* Sn$_{6}$Ta$_{6}$Y (P6/mmm, #191): r2SCAN meta-GGA interband ε2 (3 eV) 15, interband ε2 (5 eV) 13
* SnZrSb (P4/nmm, #129): r2SCAN meta-GGA interband ε2 (0.5 eV) 18, interband ε2 (0.75 eV) 19, interband ε2 (1 eV) 15, interband ε2 (1.25 eV) 14, interband ε2 (1.5 eV) 13, interband ε2 (2 eV) 17
* ZnAuBa (C2/m, #12): r2SCAN meta-GGA interband ε2 (0.5 eV) 65, interband ε2 (0.75 eV) 45, interband ε2 (1 eV) 31, interband ε2 (1.25 eV) 26, interband ε2 (1.5 eV) 18, interband ε2 (2 eV) 12
* Y$_{3}$LaB$_{24}$ (Pmmm, #47): r2SCAN meta-GGA interband ε2 (3 eV) 6.7, interband ε2 (5 eV) 8.4
* Rh$_{6}$LaSi$_{3}$Sb (P$\bar{6}$m2, #187): r2SCAN meta-GGA interband ε2 (0.5 eV) 24, interband ε2 (0.75 eV) 31, interband ε2 (1 eV) 24, interband ε2 (1.25 eV) 23, interband ε2 (1.5 eV) 31, interband ε2 (2 eV) 21
* Nb$_{2}$ScSr$_{3}$O$_{9}$ (P$\bar{3}$m1, #164): r2SCAN meta-GGA interband ε2 (3 eV) 0.10, interband ε2 (5 eV) 3.6
* In$_{2}$Pt$_{4}$Y$_{3}$ (C2/m, #12): r2SCAN meta-GGA interband ε2 (3 eV) 8.8, interband ε2 (5 eV) 8.6
* terbium cobalt germanide (TbCo₆Ge₆) (P6/mmm): r2SCAN meta-GGA interband ε2 (3 eV) 14, interband ε2 (5 eV) 14
* CoCeSb$_{2}$ (P4/nmm, #129): r2SCAN meta-GGA interband ε2 (3 eV) 11, interband ε2 (5 eV) 8.0
* Al$_{2}$Ni$_{4}$Zr (P2$_{1}$/m, #11): r2SCAN meta-GGA interband ε2 (0.5 eV) 68, interband ε2 (0.75 eV) 46, interband ε2 (1 eV) 36, interband ε2 (1.25 eV) 31, interband ε2 (1.5 eV) 24, interband ε2 (2 eV) 19
* RuZrSc (Cmcm, #63): r2SCAN meta-GGA interband ε2 (0.5 eV) 47, interband ε2 (0.75 eV) 37, interband ε2 (1 eV) 32, interband ε2 (1.25 eV) 31, interband ε2 (1.5 eV) 28, interband ε2 (2 eV) 24
* Ta$_{4}$BAs (P4/mcc, #124): r2SCAN meta-GGA interband ε2 (3 eV) 17, interband ε2 (5 eV) 13
* La6SbP2S3 (C2/m): r²SCAN+rVV10 interband ε2 (0.5 eV) 15, interband ε2 (0.75 eV) 4.0, interband ε2 (1 eV) 1.7, interband ε2 (1.25 eV) 0.95, interband ε2 (1.5 eV) 0.74, interband ε2 (2 eV) 2.4
* Ga$_{2}$Mg$_{2}$Sr (I4/mmm, #139): r2SCAN meta-GGA interband ε2 (3 eV) 8.9, interband ε2 (5 eV) 4.0
* Ti$_{2}$ScN$_{2}$ (Immm, #71): r2SCAN meta-GGA interband ε2 (3 eV) 13, interband ε2 (5 eV) 5.9
* InRh$_{2}$Sc$_{2}$ (Immm, #71): r2SCAN meta-GGA interband ε2 (3 eV) 17, interband ε2 (5 eV) 7.9
* Pd$_{4}$Zr$_{3}$Hf (Pm, #6): r2SCAN meta-GGA interband ε2 (0.5 eV) 71, interband ε2 (0.75 eV) 46, interband ε2 (1 eV) 36, interband ε2 (1.25 eV) 30, interband ε2 (1.5 eV) 25, interband ε2 (2 eV) 19
* Zn$_{3}$Cu$_{2}$ (P$\bar{3}$m1, #164): r2SCAN meta-GGA interband ε2 (3 eV) 10, interband ε2 (5 eV) 5.1
* V$_{6}$Si$_{5}$ (Ibam, #72): r2SCAN meta-GGA interband ε2 (3 eV) 13, interband ε2 (5 eV) 9.1
* Pd8AlP2 (C2/m): r2SCAN meta-GGA interband ε2 (0.5 eV) 86, interband ε2 (0.75 eV) 51, interband ε2 (1 eV) 34, interband ε2 (1.25 eV) 27, interband ε2 (1.5 eV) 25, interband ε2 (2 eV) 17
* Sn$_{2}$AuPt (P$\bar{3}$m1, #164): r2SCAN meta-GGA interband ε2 (0.5 eV) 57, interband ε2 (0.75 eV) 38, interband ε2 (1 eV) 31, interband ε2 (1.25 eV) 30, interband ε2 (1.5 eV) 28, interband ε2 (2 eV) 24
* Ga$_{10}$PdCa$_{2}$ (I4/mmm, #139): r2SCAN meta-GGA interband ε2 (3 eV) 20, interband ε2 (5 eV) 5.5
* Sc3In (Pm-3m): r2SCAN meta-GGA interband ε2 (0.5 eV) 54, interband ε2 (0.75 eV) 36, interband ε2 (1 eV) 31, interband ε2 (1.25 eV) 30, interband ε2 (1.5 eV) 25, interband ε2 (2 eV) 14
* SnNi$_{5}$S (P4/mmm, #123): r2SCAN meta-GGA interband ε2 (3 eV) 8.1, interband ε2 (5 eV) 7.8